Computed values

Within G0W0@ωB97X-D3(BJ)//ωB97X-D3(BJ), gaseous LiCl (name: lithium chloride) is found to have a vertical ionization energy from occupied level 1 (counted from the HOMO, degenerate levels as one) of 9.9 eV. gaseous GeN (name: germanium mononitride) was studied in G0W0@ωB97X-D3(BJ)//ωB97X-D3(BJ) (remark: not checked against measurements), where its vertical ionization energy from occupied level 1 (counted from the HOMO, degenerate levels as one) equals 9.6 eV, its vertical ionization energy from occupied level 2 (counted from the HOMO, degenerate levels as one) equals 9.8 eV, its vertical ionization energy from occupied level 3 (counted from the HOMO, degenerate levels as one) equals 10.3 eV, its vertical ionization energy from occupied level 4 (counted from the HOMO, degenerate levels as one) equals 11.4 eV, its vertical ionization energy from occupied level 5 (counted from the HOMO, degenerate levels as one) equals 14.6 eV and its vertical ionization energy from occupied level 6 (counted from the HOMO, degenerate levels as one) equals 15.0 eV. gaseous SiMeCl3 (name: trichloro(methyl)silane) was studied in G0W0@ωB97X-D3(BJ)//ωB97X-D3(BJ), where its vertical ionization energy from occupied level 1 (counted from the HOMO, degenerate levels as one) equals 11.9 eV, its vertical ionization energy from occupied level 2 (counted from the HOMO, degenerate levels as one) equals 12.2 eV, its vertical ionization energy from occupied level 3 (counted from the HOMO, degenerate levels as one) equals 12.9 eV, its vertical ionization energy from occupied level 4 (counted from the HOMO, degenerate levels as one) equals 14.2 eV, its vertical ionization energy from occupied level 5 (counted from the HOMO, degenerate levels as one) equals 14.3 eV and its vertical ionization energy from occupied level 6 (counted from the HOMO, degenerate levels as one) equals 15.5 eV. Within G0W0@ωB97X-D3(BJ)//ωB97X-D3(BJ), gaseous NiI (name: nickel monoiodide) (remark: not checked against measurements) is found to have a vertical ionization energy from occupied level 1 (counted from the HOMO, degenerate levels as one) of 8.7 eV, a vertical ionization energy from occupied level 2 (counted from the HOMO, degenerate levels as one) of 8.8 eV, a vertical ionization energy from occupied level 3 (counted from the HOMO, degenerate levels as one) of 8.9 eV, a vertical ionization energy from occupied level 4 (counted from the HOMO, degenerate levels as one) of 9.5 eV, a vertical ionization energy from occupied level 5 (counted from the HOMO, degenerate levels as one) of 10.3 eV and a vertical ionization energy from occupied level 6 (counted from the HOMO, degenerate levels as one) of 10.7 eV.